Simulation summary

Ni in Fm-3m
functional: GW (G0W0 from PBEsol)
theoretical electronic band gap: 0.0 eV
experimental value: band gap = 0 eV (a metal, no gap)

Co2HfSi2 in I4/mmm
functional: DFT (PBEsol)
theoretical electronic band gap: 0.0 eV

CsScTe2 in R-3m
functional: HSE12s
theoretical electronic band gap: 1.6 eV

GdInO3 in P-3m1, 2 + 2 superlattice
functional: PBEsol+SOC
theoretical electronic band gap: 1.3 eV